First-principles data

compound & symmetry & case & method & remark & result \\
\hline
ordered ZnS0.5Se0.5 & Pm & Sb dopant on a S site (SbS) (site 1 of 3), 1 in 6 & PBEsol & doubtful & computed largest E_g near the Fermi energy 0.449 eV \\
Ca5Mg & P-6m2 & neutral Mg on the Ca site (MgCa) (site 2 of 3), 24-atom cell, Mg-rich & HSE06 & doubtful: it includes the strain energy of another functional's geometry & ΔE_f -0.05 eV \\
HfO2 (hafnium oxide) & Pca21 & H dopant on an O site (HO) (4-fold site), 1 in 16 & PBEsol & - & substitutional energy 5.96 eV \\
HfZr12Al3 & P4/mmm & neutral Zr vacancy (site 2 of 5), 32-atom cell, from the pure elements & HSE06 & doubtful: it includes the strain energy of another functional's geometry & ΔE_f 1.93 eV \\
As2SSe2 & R-3m & - & r2SCAN+D3(BJ) & - & computed smallest direct gap 0.623 eV \\
ordered Hf1.5Zr1.5CP & Cm & - & r2SCAN-L & doubtful: it includes the strain energy of another functional's geometry & ΔE_f -1.11 eV per atom \\
Mg3BN3 (magnesium boron nitride) & P63/m & (0001) surface plane, 6.7 Å film & sX-LDA & - & ionization energy 5.55 eV \\
CoNiAs & F-43m & Pd substituting for Co, 1 in 8 & r2SCAN & - & N(E) within ~0.4 eV of E_F 0.728 states/eV per atom \\
Hf2TiN & Immm & - & PET-MAD-S 1.6 (machine-learned potential) & - & G_H 86.32 GPa; Young's modulus E in the Hill approximation 216.2 GPa; Hill-averaged Poisson ratio 0.252; polycrystalline longitudinal sound velocity 4.920 km s⁻¹; aggregate shear-wave velocity V_S 2.833 km s⁻¹; Debye temperature (elastic) 370.4 K \\
(10-10)-oriented Zr3Rh2AuAl3 surface & P-62m & 6.3 Å film & r2SCAN+SOC & - & N(E) within ~0.2 eV of E_F 0.768 states/eV per atom \\
Cd3Zn4Te7 & R3m & - & SevenNet-l3i5 (machine-learned potential) & - & elastic tensor component C44 13.46 GPa; Hill-averaged Poisson ratio 0.323 \\
TiMo2Al2 & P4/mbm & (100) surface, 10.1 Å film & rev-vdW-DF2 & - & N(E) within ~0.2 eV of E_F 0.738 states/eV per atom \\